{"formula": "CsBiF4", "sg": "P63/mmc", "xc": "DFT-HSE06", "volume [Å^3/atom]": 20}
{"formula": "Cs5GdS4", "sg": "P42mc, tetragonal", "xc": "DFT-PBE", "theoretical direct band gap [eV]": 2.08}